| crystal | space group | case | theory | calculated smallest direct gap [eV] | energy relative to the unstrained cell [meV/atom] | mean in-plane stress, positive in tension [GPa] |
|---|---|---|---|---|---|---|
| monoclinic W2InScN6 | Pm | -2% biaxial strain in the (100) plane | HSE06 | 2.591 | 8.263 | -4.689 |